compound	space group	system	method	average DOS within approximately ±0.4 eV of the Fermi level [states/eV per atom]	strain energy [meV atom⁻¹]	tension-positive uniaxial stress [GPa]
TaNbO4	P2_1/c	under uniaxial strain of -1.5% in the [100] direction	PBEsol	0.436	1.534	-2.533